Computed values

Within hybrid DFT (HSE06), the (100) surface of K2HgGeSe4 in I-42m (15.9 Å film) is found to have a surface energy of 0.17 J/m².
A F dopant on an O site (FO) (5-fold site) in NbKO3 in Amm2, No. 38 (on 1 of 24 sublattice sites) was studied in AM05, where its computed widest gap near the Fermi level equals 1.598 eV and its computed gap between filled and empty levels equals 0.000 eV.